LaY3Ru (Cm) by DFT (r2SCAN) => C<sub>11</sub> 59.9 GPa, C<sub>12</sub> 30.3 GPa, C<sub>13</sub> 24.0 GPa, C<sub>22</sub> 81.1 GPa, C<sub>23</sub> 46.5 GPa, C<sub>33</sub> 49.6 GPa
CaTiV(PO4)3 (Cc) by r2SCAN+U => C<sub>46</sub> -7.6 GPa